Calculated properties

We ran r²SCAN on ZrTiSe4 (P2/m) (remark: doubtful: it includes the strain energy of another functional's geometry) and found that its formation energy is -1.40 eV per atom.
We ran r2SCAN+D3(BJ) on monoclinic ordered W0.75Mo0.25S1.5Te0.5 (Pm, No. 6) and found that its formation energy is -0.75 eV per atom.
When HfSc3N4 (Pm-3m) is calculated with r²SCAN, the formation energy is -2.19 eV per atom.
We ran PW91 on Li2BaSi (Pmmn) (remark: doubtful: it includes the strain energy of another functional's geometry) and found that its formation energy is -0.35 eV per atom.